DFT results

tetragonal Ta4CoP (No. 124) | optB88-vdW | density of states within about 0.4 eV of the Fermi energy: 0.735 states/eV per atom
MnNiSe2 (P-3m1), (10-10) surface, 12.6 Å film | r²SCAN | E_surf: 0.54 J/m2
rhombohedral Ba6Mg7 (No. 166), neutral Mg vacancy (V_Mg) (6-fold site), Mg-rich case, periodic cell with 26 atoms | PET-OMat-S (machine-learned potential) | formation energy: 0.72 eV
Cu2CdGeS4 (I-42m), (100) surface, 10.9 Å film | SG4 | calculated direct band gap: 0.862 eV; vs lab value: bulk Cu2CdGeS4 (orthorhombic, Pmn21): band gap = 2.05 eV
orthorhombic SnGePb5Si (No. 16) | GGA-PBEsol | density of states within about 0.4 eV of the Fermi energy: 0.252 states/eV per atom
monoclinic Ga6PAs4Sb (No. 8), neutral P on the As site (P_As) (site 2 of 4), supercell size: 36 atoms | HSE06 | calculated largest E_g near the Fermi energy: 0.889 eV | calculated E_LUMO − E_HOMO: 0.889 eV
orthorhombic Pd3ZnO6 (No. 65), Cu-for-Zn substitution (Cu_Zn), sublattice concentration 1/4 | GGA-PBEsol | net μ_spin per cell: 0.991 Bohr magnetons | max. atomic spin moment m_s: 0.494 Bohr magnetons
Ta6VC7 (R-3m), Nb substituting for Ta (site 3 of 3), 16.7% Nb | BEEF-vdW | density of states within about 0.4 eV of the Fermi energy: 0.377 states/eV per atom
monoclinic Ba4PtP (No. 15) | PET-OMAD-S (machine-learned potential) | Hill-averaged shear modulus G_H: 8.31 GPa | Hill-averaged Young's modulus: 21.70 GPa | Poisson's ratio ν_H in the Hill approximation: 0.306 | polycrystalline P-wave velocity: 2.466 km/s | transverse wave speed c_T in a polycrystalline solid: 1.304 km/s | θ_D from elastic constants: 123.0 K
tetragonal In2CdGeSe4 (No. 121) | rMS-RPBEl | mean atomic volume: 28.4 Å³ per atom
cubic Mn3Pt (No. 221), Re-for-Mn substitution (Re_Mn), sublattice concentration 1/24 | optB88-vdW (remark: doubtful) | density of states within about 0.4 eV of the Fermi energy: 1.382 states/eV per atom | near-E_F spin polarization: 11.52 % | max. atomic spin moment m_s: 1.072 Bohr magnetons
LaIr2PdAl4 (R-3m), (10-10) surface, 3.7 Å film | GGA-PBEsol | E_vac − E_F: 3.78 eV
orthorhombic NiTi (No. 62), Nb-for-Ti substitution (Nb_Ti), sublattice concentration 1/16 | r²SCAN | a-axis lattice constant: 5.187 Å | unit-cell parameter b: 4.067 Å | unit-cell parameter c: 5.094 Å | mean distance between the dopant and its 11 nearest neighbours: 2.704 Å | per-atom volume change ΔV/V_0: 0.615 %
monoclinic HfNbSe3Te (No. 6) | BEEF-vdW | E_f: -0.90 eV/atom
Co3Al3Si (R-3m), Bi substituting for Si, 1 in 4 | GGA-PBEsol | substitutional energy: 2.73 eV
cubic CdPo (No. 216), (110) facet, t_film = 11.8 Å | HSE06 | calculated E_g: 1.17 eV
monoclinic KBiSSe (No. 8) | PET-MAD-S 1.6 (machine-learned potential) | E_f: -0.94 eV/atom
Hg5ZnTe6 (Pmm2), Sb substituting for Hg (site 1 of 3), 1 in 10 | SOGGA | calculated E_LUMO − E_HOMO: 0.000 eV
YSc5AlN7 (Cm), neutral Sc vacancy (site 3 of 5), 42-atom cell | HISS (remark: doubtful: the moment doesn't fit the electron count, so bands are partly filled on this k-mesh) | calculated largest E_g near the Fermi energy: 1.235 eV | calculated E_LUMO − E_HOMO: 0.000 eV | net μ_spin per cell: 2.25 Bohr magnetons | max. atomic spin moment m_s: 0.746 Bohr magnetons
tetragonal RhIn5 (No. 140), neutral native Rh interstitial (Rh_i), In-rich case, periodic cell with 24 atoms | r²SCAN-L (remark: doubtful: it includes the strain energy of another functional's geometry) | formation energy: 0.56 eV
MnCu2Zn6 (C2/m), (100) surface, 10.5 Å film | r²SCAN (remark: not the ground state) | total magnetic moment per atom: 0.42 μ_B/atom
rhombohedral Y4CuZn2Ga (No. 166), (11-20) facet, t_film = 4.9 Å | GGA-PBEsol | E_vac − E_F: 3.37 eV
tetragonal Hf2Cu2GeSiSb2 (No. 115) | LDA | density of states within about 0.4 eV of the Fermi energy: 0.255 states/eV per atom
TaRuCo (P63/mmc) | MACE-MPA-0 (machine-learned potential) | mean atomic volume: 14.1 Å³ per atom
LuSb5TeO12 (P1) | rev-vdW-DF2 | mean atomic volume: 14.6 Å³ per atom
triclinic Ag2ZnSnS3Te (No. 1), Bi-for-Te substitution (Bi_Te), sublattice concentration 1/5 | LDA (remark: doubtful: the moment doesn't fit the electron count, so bands are partly filled on this k-mesh) | net μ_spin per cell: 0.749 Bohr magnetons | max. atomic spin moment m_s: 0.228 Bohr magnetons
BaAgSb (I41md) | GGA-PBEsol | E_f: -0.76 eV/atom
HfZr2Cr2N5 (C2/m), neutral Zr vacancy, 30-atom cell | HSE06 | density of states within about 0.4 eV of the Fermi energy: 0.144 states/eV per atom | near-E_F spin polarization: -6.77 % | net μ_spin per cell: 16.68 Bohr magnetons | max. atomic spin moment m_s: 2.824 Bohr magnetons
CuFeI4 (C2), Ru substituting for Fe, 1 in 6 | r²SCAN | max. atomic spin moment m_s: 3.713 Bohr magnetons
PtSe4, Sb-for-Pt substitution (Sb_Pt) in a sheet, sublattice concentration 1/4 | HSE06 | calculated E_LUMO − E_HOMO: 0.000 eV
Pb2CdSnTe4 (P2/m) | HSE06 | calculated E_LUMO − E_HOMO: 0.000 eV
Cu3Au-type TaIr3, Pd-for-Ir substitution (Pd_Ir), sublattice concentration 1/24 | r²SCAN+SOC | density of states within about 0.4 eV of the Fermi energy: 0.368 states/eV per atom